Calculated properties

CaNiSb₂ (P4/nmm, tetragonal), Vac_Sb⁰ (4-fold site), 32-site supercell
functional: BLYP
density of states within about 0.4 eV of the Fermi energy: 0.602 states/eV per atom

Co₄Ni(0 0 1) surface (Immm, orthorhombic), d_slab = 6.1 Å
functional: DFT-HSE06
magnetization M: 1.73 μ_B/atom